Compound  Symmetry  Case  Method  Remark  Result
La- and V-codoped o-ZrO₂ (Pca2₁), La at 3.12% and V at 3.12% of the cation sublattice  -  zero external stress, single Zr₃₀LaVO₆₄ SQS cell, concerted ferroelectric switching via tetragonal geometry  r2SCAN  not checked against measurements  switching barrier 19.0 meV per formula unit; energy of the reversed state relative to the start, with the dopants left in place -9.1 meV per formula unit; spontaneous polarization (half the charge switched along c) 44.5 μC/cm²
Ti at the (310)[001] Σ5 STGB of bcc W  -  1.26 at/nm² of solute  r2SCAN  this method missed its lab check; the solute's site lies off the boundary plane  segregation energy from its most stable site in bulk W (negative if bound) (most stable site) 0.09 eV
glassy CaMgSi₂O₆  -  reaction Ca-O + HF → Ca-F + H-O of one molecule with one Ca-O bond, single typical site, bond length 2.43 Å, first shell of target Ca: 7 O, of leaving O: 1 Si and 3 Ca, angles to the bond at O: 105°, 110°, 117°  transition-state theory on r2SCAN+rVV10  not checked against measurements; a learned potential made the glass; other bonds change too; may be several orders of magnitude too high; the search is unsure in glasses with a metal; no tunnelling or back reaction  log10 of the rate constant in s⁻¹ (once the molecule is beside the bond, 25 °C) -0.7; log10 of the rate per bond in s⁻¹ (in equilibrium with the gas at 1 bar, 25 °C) -0.7
gallium monoarsenide  -  vanadium replacing Ga, most favourable atomic arrangement for each defect charge  DD-r2SCAN  -  lowest principal value of the elastic dipole (positive if it expands the crystal) (charge -1, Fermi level at the valence band top) 0.9 eV; middle principal value of the elastic dipole (positive if it expands the crystal) (charge -1, Fermi level at the valence band top) 0.9 eV; highest principal value of the elastic dipole (positive if it expands the crystal) (charge -1, Fermi level at the valence band top) 4.8 eV
rhombohedral IGZO  R3m  Ag(Ga), single-mode relaxation time approximation, ordered lattice, neutral defects, n_def = 1e20 cm⁻³, T = 300 K  HSE06 (partly with r2SCAN force constants) + T-matrix and Boltzmann transport  the same calculation in r2SCAN missed its lab check; the real, disordered material conducts heat much less well  phonon frequency (below which 50% of the heat is carried) 1.4 THz; phonon mean free path (below which 50% of the heat is carried) 240 nm
ordered Hf₀.₅Zr₀.₅O₂  Pc  Mn(Hf), polar orthorhombic phase, Hf and Zr in alternate (001) planes, charge 0, spin 3/2, about C1 symmetry, nucleus: Hf with 7 O at 2.02 to 2.37 Å, 3.43 Å from the atom with the most spin  PBEsol on HSE06 geometries  -  net spin on the atom (in its Voronoi cell) 0.002 electrons
one O atom on suspended 1H-WSe₂ monolayer with a closest-spaced top–bottom pair of Se vacancies  -  at the saddle point for passage through the sheet  r2SCAN+rVV10  bonds of the sheet break open  harmonic wavenumber of the guest with the sheet held still (highest mode) 484 cm-1; harmonic wavenumber of the guest with the sheet held still (2nd highest mode) 480 cm-1; harmonic wavenumber of the guest with the sheet held still (3rd highest mode, negative if imaginary) -185 cm-1
reconstructed clean C54-TiSi₂(001) after adsorption of 5.1 S per nm²  -  A = 1.57 nm² per surface cell  r2SCAN+rVV10  a rebuilt layer, which a real surface needn't reach  mean Bader charge before the modification (surface Ti bonded to 2 S of the added atoms) 1.25 e; mean Bader charge after the modification (surface Ti bonded to 2 S of the added atoms) 1.29 e; mean length of the intact back bonds to Si, Ti before the modification (surface Ti bonded to 2 S of the added atoms) 2.633 Å; mean length of the intact back bonds to Si, Ti after the modification (surface Ti bonded to 2 S of the added atoms) 2.662 Å
hexagonal gallium mononitride  P6₃mc  Na interstitial at a perfect basal screw dislocation, Burgers vector 1/3⟨11-20⟩, line along ⟨11-20⟩, core structure: shuffle set, in the middle of a six-membered ring, one defect per 12.7 Å of line  r2SCAN  this method missed its lab check in Si; the core shifts or is rebuilt, so it depends on the defects' spacing  binding energy to the dislocation (positive if they attract, charge +1) 0.65 eV
gaseous GaMePh  -  name: methyl(phenyl)gallium  binary-encounter-Bethe (BEB) theory on G0W0 levels//ωB97X-D3(BJ)  not checked against measurements  electron energy at the peak of the ionization cross section 70 eV
A-lanthanum(III) oxide  -  Al(La)–Al(La) center, charge +1, spin 1/2, about C1 symmetry, nucleus: O with 4 La at 2.37 to 2.48 Å, 2.96 Å from the atom with the most spin  HSE06  -  principal ¹⁷O hyperfine value (smallest in size) 1.14 MHz; principal ¹⁷O hyperfine value (middle in size) 1.20 MHz; principal ¹⁷O hyperfine value (largest in size) -11.5 MHz; core-polarization part of the isotropic ¹⁷O hyperfine coupling 3.44 MHz
reaction CuCl* + H* → Cu* + HCl* on Al/Cu-terminated η2-CuAl(001) (axes b < c < a)  -  -  harmonic transition-state theory on r2SCAN+rVV10//rev-vdW-DF2  the same calculation in rev-vdW-DF2 missed its lab check on barriers; only an estimate, as no saddle converged  log10 of the forward rate constant in s⁻¹ (200 °C, per site at unit coverages) -8.5; log10 of the forward rate constant in s⁻¹ (300 °C, per site at unit coverages) -4.5; log10 of the forward rate constant in s⁻¹ (400 °C, per site at unit coverages) -1.7; log10 of the backward rate constant in s⁻¹ (300 °C, per site at unit coverages) 13.1
bilayer of GaSe-type Ga2SeTe (Se-Ga-Ga-Te from the bottom) on ZrSe2 sliding from AbC AccA to AbC BaaB stacking  -  stacking listed bottom to top, anions in uppercase, layers strained to a common in-plane lattice constant  r2SCAN+rVV10  not checked against measurements; the shear stress is rough  peak interlayer shear stress (out of AbC AccA stacking) 313 MPa
gallium monophosphide  -  Ga(P), charge +1, spin 3/2, about Td symmetry, nucleus: P with 4 Ga at 2.35 to 2.36 Å, 7.72 Å from the atom with the most spin, mean of 12 alike  HSE06  the ground state is unsure  net spin on the atom (in its Voronoi cell) 0.015 electrons; net s spin on the atom (in its PAW sphere) 0.001 electrons; net p spin on the atom (in its PAW sphere) 0.009 electrons
amorphous Ga-Zn oxide (Ga:Zn = 1:1)  -  H atom (neighbours Zn at 1.66 Å (which has 4 O), Ga at 1.76 Å (4 O); nearest O at 2.41 and 2.41 Å) at interstitial H (charge -1; as H on metal; nearest metals Zn at 1.7 Å, Ga at 1.8 Å, Zn at 2.6 Å, Ga at 2.7 Å and Zn at 2.7 Å)  LAK on r2SCAN geometries  such values missed their lab check, which had only other elements; a learned potential made the glass; usually not the lowest form at this charge; the sign means little, as η is near 1  quadrupole coupling C_Q of ²H 0.045 MHz; field-gradient asymmetry η 0.96
ferroelectric lithium metatantalate  -  Er(Li), chemical potentials referenced to the elemental phases  rev-vdW-DF2 with HSE06 band edges  the guest's 4f shell is frozen; not checked against measurements  formation energy with Fermi level in mid gap -3.72 eV; most stable charge with Fermi level in mid gap 2 e
scission of surface-bound OCHC(C)CHO into surface-bound CCCHO and HCO on Ir(100)  -  -  rev-vdW-DF2  this method missed its lab check  activation barrier from the adsorbed reactant 0.98 eV
a-InGaZnO (In:Ga:Zn = 1:4:1)  -  O atom (bonded to 3 Ga; 2.89 Å from the defect) at an O vacancy holding one H (charge +1; as H on metal; the missing O was bonded to 1 In and 2 Ga; nearest metals Ga at 2.1 Å, In at 2.5 Å, Ga at 2.6 Å, Ga at 3.2 Å and Ga at 3.4 Å)  r2SCAN  not checked against measurements; a learned potential made the glass; without the cell's charged background, about 0.2 eV higher per unit of positive charge; with the core hole its sign may differ  initial-state O 1s binding-energy shift (relative to its element's mean in the defect-free film) -0.49 eV; initial-state O 1s binding-energy shift (relative to the same atom without the defect) 0.15 eV
Pt at the Mo(110)/TiN(001) coincidence interface  -  1 solute per 0.84 nm², 12:10 surface unit cell match, twist angle 26.2°, TiN strain -1.9% and -4.1%  r2SCAN  not checked against measurements; an idealized interface, with no sites tried inside the TiN; the fracture surfaces are metastable  free-surface segregation energy from a substitutional site in bulk Mo (negative if bound) (solute on the TiN fracture surface) 1.30 eV
elemental silicon  -  Bi(Si)–Pt(Si) center, net magnetization 1 μB (q = 0), 0 μB (q = -1), metastable geometry for q = -1  HSE06  the spin is unsure; such barriers missed their lab check, and real ones can be far lower  Marcus capture barrier (electron capture at charge 0) 0.12 eV; Marcus capture barrier (hole capture at charge -1) 2.10 eV
gas-phase ligand exchange SiH(N(CH3)2)3 + Zn(C2H5)2 → SiH(CH2CH3)(N(CH3)2)2 + Zn(N(CH3)2)(C2H5)  -  -  r2SCAN-D4//ωB97X-D3(BJ)  not checked against measurements  reaction enthalpy at 298 K 27.6 kJ/mol
hexagonal tantalum(III) nitride  P6̄m2  isolated 0.72 nm thick (0001) slab, ordered array of 6.7 fluorine adatoms per nm² on the upper face of 5 atomic layers ending in tantalum on both sides  r2SCAN  magnetic here, unlike the bulk, perhaps spuriously; not relaxed again in its lowest spin state  relaxed interlayer spacing (layers 1 and 2 from the top) 1.424 Å; relaxed interlayer spacing (layers 2 and 3 from the top) 1.460 Å; relaxed interlayer spacing (layers 3 and 4 from the top) 1.410 Å
β-Si₃N₄(0001) (NH₂: 6.0/nm², NH: 6.0/nm²)  -  reaction Ga-N-H* + AlMe3 → Ga-N-AlMe2* + CH4 (next cycle's ligand exchange; following N-H* + GaMe3 → N-GaMe2* + CH4 and then N-GaMe2* + NH3 → N-GaMe(NH2)* + CH4 and then N-GaMe(NH2)* + NH3 → N-Ga(NH2)2* + CH4; the grafted Ga is bonded to one N and one NH2 of the surface), lateral cell size 1.50 nm²  rev-vdW-DF2//r2SCAN+rVV10  not checked against measurements  adsorption energy before reaction (negative if bound) -1.67 eV; reaction energy (from the separated reactants to the separated products) -1.24 eV; reaction energy (from the separated reactants to the separated products, at the best site found) -1.91 eV; reaction energy (from the separated reactants to the adsorbed products, before desorption) -1.34 eV; desorption energy of the gaseous product 0.10 eV
amorphous ternary oxide containing indium and zinc in a mole ratio of 2 to 1  -  In atom (bonded to 5 O at 2.02 to 2.19 Å), defect-free, melt-quenched sample 6  LAK on r2SCAN geometries  such values missed their lab check, which had only other elements; a learned potential made the glass; the sign means little, as η is near 1  quadrupole coupling C_Q of ¹¹⁵In 187 MHz
tetragonal moly disilicide  I4/mmm  brittle cleavage along a (001) sheet of P solutes occupying Si lattice sites, C11b-type structure, P coverage 2.44 nm⁻² (1 per 4 in-plane primitive cells), neutral supercell, cut across a 1.33 Å interplanar gap, both faces Si-terminated  r2SCAN  not checked against measurements  change in the rigid work of separation per P atom (from the pure crystal's) -1.11 eV; peak traction (in rigid separation) 34.1 GPa; relative change in the peak traction (from the pure crystal's) -3.7 %
vapor-phase conversion of RhCl(PF₃)₂ and SiH(CH₃)₃ into RhH(PF₃)₂ and SiCl(CH₃)₃ by exchange of ligands  -  -  ωB97M-V//ωB97X-D3(BJ)  not checked against measurements  reaction enthalpy at 298 K -25.0 kJ/mol; Gibbs energy of reaction at 100 °C and 1 bar -26.9 kJ/mol; Gibbs energy of reaction at 200 °C and 1 bar -28.0 kJ/mol; Gibbs energy of reaction at 300 °C and 1 bar -29.2 kJ/mol; Gibbs energy of reaction at 400 °C and 1 bar -30.6 kJ/mol
O dangling bond (backed by one Al and one H) with added H near the interface of amorphous Al2O3 on monolayer WSe2  -  a-Al₂O₃ side of interface 2, d = 1.9 Å  HISS  one site in one model; includes a wider rearrangement of the stack; a lower structure may be missing; not checked against measurements  passivation reaction energy (negative if exothermic) exchanging atoms with H2 molecules (Fermi level at mid-gap of monolayer WSe2) -0.73 eV
SiClI₂* dissociation to SiClI* + I* over Si-terminated HfSi(210) (lattice constants b < c < a)  -  -  rev-vdW-DF2  not checked against measurements  reaction energy (each species adsorbed separately) -0.29 eV
beta-gallia  C2/m  Au(Ga), on Ga bonded to 6 O at 2.00 Å on average, magnetization 1 μB per cell at charge -1 and 0 μB per cell at charge -2  r2SCAN  it has rearranged away from the named sites; such values missed their lab check  relaxation energy (charge -1, from the geometry of charge -2) 1.45 eV
4H-carborundum  -  Cd(C), 4H polytype, 1×10²⁰ cm⁻³ neutral defects on hexagonal C sites, 2 unpaired electrons each, orientational average  r2SCAN + T-matrix and Boltzmann transport  this method missed its lab check; leaves out scattering by the defect's spin or reorientation  lattice thermal conductivity at 300 K (with only the defect's mass change) 161 W/(m K); lattice thermal conductivity at 300 K (with only the defect's force-constant change) 173 W/(m K)
ScF3(100) at its fivefold site  -  ligand transfer F* + Al(CH3)3 → CH3* + AlF(CH3)2, which hands CH3 to a top Sc atom (originally bonded to 5 F; already with 1 CH3 in place of as many F), 1.62 nm² cell  rev-vdW-DF2//r2SCAN+rVV10  r2SCAN+rVV10 missed its lab check on barriers; a higher saddle may lie on the way; a lower path may exist; the barrier may be largely the molecule's release from another site; the saddle may be that of another motion  activation barrier (from the adsorbed state) 1.33 eV; transition-state energy (relative to the separated reactants) -0.16 eV; reverse barrier (from the adsorbed products) 0.39 eV; overall barrier (largest rise from any state to a later one, desorption included) 2.79 eV
TiN(100) surface with one Ti atom 2.2 Å below it replaced by Ni  -  -  BEEF-vdW on rescaled rev-vdW-DF2 geometries  the same calculation in rev-vdW-DF2 missed its lab check on pure metals  substitution energy (Ni taken from ferromagnetic solid Ni, Ti returned to solid Ti) 3.86 eV; segregation energy (from the like site 4.2 Å deep, negative if this site is favored) -0.42 eV